According to r²SCAN, YNb2Si2 [I4/mmm] has a stiffness coefficient c11 of 161 GPa, a stiffness coefficient c12 of 149 GPa, a stiffness coefficient c13 of 85.2 GPa, a stiffness coefficient c33 of 288 GPa, a stiffness coefficient c44 of 94.7 GPa and a stiffness coefficient c66 of 98.5 GPa.

At the r²SCAN level, Ti2CrPt [P4/mmm] shows a stiffness coefficient c11 of 247 GPa, a stiffness coefficient c12 of 134 GPa, a stiffness coefficient c13 of 119 GPa, a stiffness coefficient c33 of 299 GPa, a stiffness coefficient c44 of 75.2 GPa and a stiffness coefficient c66 of 82.1 GPa.

According to r²SCAN, Pt5Zn2Ge [Pbam] has a stiffness coefficient c44 of 80.3 GPa, a stiffness coefficient c55 of 96.4 GPa and a stiffness coefficient c66 of 51.0 GPa.

At the r2SCAN+rVV10 level, B2 SnTe shows a stiffness coefficient c11 of 77.5 GPa, a stiffness coefficient c12 of 29.8 GPa and a stiffness coefficient c44 of 1.1 GPa.

At the r2SCAN+rVV10 level, monoclinic NaH2AsO4·H2O [#11] shows a stiffness coefficient c44 of 12.8 GPa, a stiffness coefficient c55 of 21.5 GPa, a stiffness coefficient c66 of 16.7 GPa, a stiffness coefficient c15 of -0.8 GPa, a stiffness coefficient c25 of 7.4 GPa and a stiffness coefficient c35 of 6.0 GPa.

According to r²SCAN, tetragonal Sc5CoGa4 [#123] has a stiffness coefficient c11 of 125 GPa, a stiffness coefficient c12 of 58.0 GPa, a stiffness coefficient c13 of 82.7 GPa, a stiffness coefficient c33 of 90.7 GPa, a stiffness coefficient c44 of 74.8 GPa and a stiffness coefficient c66 of 78.3 GPa.

At the r²SCAN level, Nb5AlSb2 [I4/mcm] shows a stiffness coefficient c11 of 320 GPa, a stiffness coefficient c12 of 115 GPa, a stiffness coefficient c13 of 96.5 GPa, a stiffness coefficient c33 of 291 GPa, a stiffness coefficient c44 of 84.6 GPa and a stiffness coefficient c66 of 96.9 GPa.

According to r²SCAN, cubic Ni8PdS8 [#225] has a stiffness coefficient c11 of 129 GPa, a stiffness coefficient c12 of 90.6 GPa and a stiffness coefficient c44 of 35.1 GPa.

According to r²SCAN, triclinic In11Sb3O24 [#1] has a stiffness coefficient c24 of -4.0 GPa, a stiffness coefficient c25 of -4.3 GPa, a stiffness coefficient c26 of 10.1 GPa, a stiffness coefficient c34 of -7.4 GPa, a stiffness coefficient c35 of 16.5 GPa and a stiffness coefficient c36 of -7.3 GPa.

According to r²SCAN, WSb2S [C2/m] has a stiffness coefficient c44 of 48.4 GPa, a stiffness coefficient c55 of 17.6 GPa, a stiffness coefficient c66 of 21.3 GPa, a stiffness coefficient c15 of -2.7 GPa, a stiffness coefficient c25 of -5.9 GPa and a stiffness coefficient c35 of -10.5 GPa.

At the r²SCAN level, trigonal Sc4Ni2Cu3 [#164] shows a stiffness coefficient c11 of 165 GPa, a stiffness coefficient c12 of 88.1 GPa, a stiffness coefficient c13 of 66.8 GPa, a stiffness coefficient c33 of 131 GPa, a stiffness coefficient c44 of 19.0 GPa and a stiffness coefficient c14 of 2.1 GPa.

At the r²SCAN level, LaBiCu2O2Te2 [P4mm] (remark: elastically unstable) shows a stiffness coefficient c11 of 137 GPa, a stiffness coefficient c12 of 35.0 GPa, a stiffness coefficient c13 of 49.2 GPa, a stiffness coefficient c33 of 89.7 GPa, a stiffness coefficient c44 of -25.0 GPa and a stiffness coefficient c66 of 30.4 GPa.

At the r²SCAN level, π-phase Cr3Ni2N shows a stiffness coefficient c11 of 276 GPa, a stiffness coefficient c12 of 94.7 GPa and a stiffness coefficient c44 of 121 GPa.

At the r²SCAN level, orthorhombic Tb2Ni2Zn [#71] shows a stiffness coefficient c11 of 151 GPa, a stiffness coefficient c12 of 73.1 GPa, a stiffness coefficient c13 of 77.6 GPa, a stiffness coefficient c22 of 137 GPa, a stiffness coefficient c23 of 62.7 GPa and a stiffness coefficient c33 of 139 GPa.

At the r²SCAN level, hexagonal CaMg7 [#187] shows a stiffness coefficient c11 of 45.4 GPa, a stiffness coefficient c12 of 38.0 GPa, a stiffness coefficient c13 of 17.8 GPa, a stiffness coefficient c33 of 72.2 GPa and a stiffness coefficient c44 of 19.5 GPa.

According to r²SCAN, rhombohedral Mn3Ni4Sn [#166] has a stiffness coefficient c11 of 272 GPa, a stiffness coefficient c12 of 103 GPa, a stiffness coefficient c13 of 86.4 GPa, a stiffness coefficient c33 of 258 GPa, a stiffness coefficient c44 of 47.6 GPa and a stiffness coefficient c14 of -45.0 GPa.

At the r2SCAN+rVV10 level, C13H10N4S [C2/c] shows a stiffness coefficient c46 of 2.5 GPa.

According to r²SCAN, tetragonal Y5AlS4 [#87] has a stiffness coefficient c11 of 179 GPa, a stiffness coefficient c12 of 39.9 GPa, a stiffness coefficient c13 of 24.1 GPa, a stiffness coefficient c33 of 202 GPa, a stiffness coefficient c44 of 37.3 GPa and a stiffness coefficient c66 of 53.0 GPa.

According to r2SCAN+rVV10, triclinic C11H18EuI2N4O3 [#2] has a stiffness coefficient c11 of 18.9 GPa, a stiffness coefficient c12 of 11.0 GPa, a stiffness coefficient c13 of 10.3 GPa, a stiffness coefficient c22 of 19.1 GPa, a stiffness coefficient c23 of 13.0 GPa and a stiffness coefficient c33 of 30.0 GPa.

At the r²SCAN level, monoclinic Cs3HSe2O8 [#12] shows a stiffness coefficient c44 of 11.6 GPa, a stiffness coefficient c55 of 12.2 GPa, a stiffness coefficient c66 of 11.0 GPa, a stiffness coefficient c15 of 8.4 GPa, a stiffness coefficient c25 of -2.5 GPa and a stiffness coefficient c35 of -0.3 GPa.

According to r2SCAN+U, tetragonal Cr2VO5 [#141] has a stiffness coefficient c11 of 353 GPa, a stiffness coefficient c12 of 157 GPa, a stiffness coefficient c13 of 120 GPa, a stiffness coefficient c33 of 215 GPa, a stiffness coefficient c44 of 69.0 GPa and a stiffness coefficient c66 of 67.5 GPa.

According to r2SCAN+U, orthorhombic Mn(SO2)2(AsF6)2 [#43] has a stiffness coefficient c11 of 24.5 GPa, a stiffness coefficient c12 of 13.1 GPa, a stiffness coefficient c13 of 9.0 GPa, a stiffness coefficient c22 of 27.1 GPa, a stiffness coefficient c23 of 8.9 GPa and a stiffness coefficient c33 of 9.8 GPa.

According to r2SCAN+U, trigonal Mn4B2S6O25 [#147] has a stiffness coefficient c15 of 0.2 GPa.

At the r²SCAN level, tetragonal La5Zn2Te [#140] shows a stiffness coefficient c11 of 70.8 GPa, a stiffness coefficient c12 of 22.0 GPa, a stiffness coefficient c13 of 26.5 GPa, a stiffness coefficient c33 of 67.4 GPa, a stiffness coefficient c44 of 18.2 GPa and a stiffness coefficient c66 of 13.3 GPa.

According to r²SCAN, monoclinic Ti4ZnSn [#12] has a stiffness coefficient c11 of 181 GPa, a stiffness coefficient c12 of 104 GPa, a stiffness coefficient c13 of 62.3 GPa, a stiffness coefficient c22 of 152 GPa, a stiffness coefficient c23 of 87.4 GPa and a stiffness coefficient c33 of 184 GPa.

According to r²SCAN, monoclinic ZnAu2F12 [#15] has a stiffness coefficient c46 of 0.6 GPa.

At the r²SCAN level, monoclinic Ti2TeS2 [#11] shows a stiffness coefficient c44 of 43.7 GPa, a stiffness coefficient c55 of 20.3 GPa, a stiffness coefficient c66 of 32.6 GPa, a stiffness coefficient c15 of 1.2 GPa, a stiffness coefficient c25 of 4.4 GPa and a stiffness coefficient c35 of 15.6 GPa.

According to r²SCAN, orthorhombic Fe5Co6Al [#71] has a stiffness coefficient c44 of 155 GPa, a stiffness coefficient c55 of 85.8 GPa and a stiffness coefficient c66 of 155 GPa.

According to r²SCAN, orthorhombic Ti2Ta3B6 [#65] has a stiffness coefficient c44 of 243 GPa, a stiffness coefficient c55 of 278 GPa and a stiffness coefficient c66 of 228 GPa.

According to r2SCAN+U, monoclinic Na3Ni(CO3)(PO4) [#11] has a stiffness coefficient c11 of 118 GPa, a stiffness coefficient c12 of 29.6 GPa, a stiffness coefficient c13 of 53.0 GPa, a stiffness coefficient c22 of 132 GPa, a stiffness coefficient c23 of 56.3 GPa and a stiffness coefficient c33 of 163 GPa.

At the r²SCAN level, CsGaHP3O10 [P2/c] shows a stiffness coefficient c11 of 103 GPa, a stiffness coefficient c12 of 15.1 GPa, a stiffness coefficient c13 of 13.7 GPa, a stiffness coefficient c22 of 99.8 GPa, a stiffness coefficient c23 of 32.9 GPa and a stiffness coefficient c33 of 110 GPa.

According to r²SCAN, rhombohedral Zr2ZnN [#166] has a stiffness coefficient c11 of 278 GPa, a stiffness coefficient c12 of 67.4 GPa, a stiffness coefficient c13 of 85.8 GPa, a stiffness coefficient c33 of 202 GPa, a stiffness coefficient c44 of 75.1 GPa and a stiffness coefficient c14 of 47.4 GPa.